{"compound": "MgPaUO6", "space_group": "P-31c", "method": "DFT (r2SCAN)", "electrons per atom (filled shells, Pa 6d)": 1.5, "band centre from the valence band top (filled shells, Pa 6d) [eV]": -4.72, "electrons per atom (filled shells, Pa 5f)": 1.4, "band centre from the valence band top (filled shells, Pa 5f) [eV]": -3.48, "electrons per atom (filled shells, U 6d)": 1.5, "band centre from the valence band top (filled shells, U 6d) [eV]": -4.86}